formula & symmetry & system & theory & result \\
\hline
intermetallic Pd₇In & Fm-3m & - & r2SCAN & density of states within about 0.4 eV of the Fermi level 1.142 states/eV per atom \\
W2Sn2TeS7 & P1 & - & rVV10 & density of states within about 0.4 eV of the Fermi level 0.385 states/eV per atom; shear modulus (Hill average) 13.00 GPa; Young's modulus (Hill average) 34.26 GPa; highest zone-centre vibration of the computed cell 362.4 cm⁻¹; energy of mixing from WSnTe4 and WSnS4 in the Cm structure -6.041 meV/atom; Poisson's ratio (Hill average) 0.318 \\
Zr₃NbC₂N₂ & P-6m2 & neutral C vacancy defect, 32-atom simulation cell & r²SCAN-L & density of states within about 0.4 eV of the Fermi level 0.316 states/eV per atom \\
intermetallic Zr₃Pt₂PdZn₃ & P31m & neutral N at an interstitial site, 27-atom simulation cell & PBEsol & density of states within about 0.4 eV of the Fermi level 0.582 states/eV per atom \\